Calculated properties

| formula | space group | functional | theoretical electronic band gap [eV] |
|---|---|---|---|
| NpAsS | P2$_{1}$/m | HSE06 | 0.00 |
| Cs$_{2}$KCmF$_{6}$ | P$\bar{1}$ | HSE06 | 6.03 |
| Yb$_{2}$PbSe$_{4}$ | Pnma | HSE06 | 1.32 |
| Cs2Bi3 | Fmmm | HSE06 | 0.00 |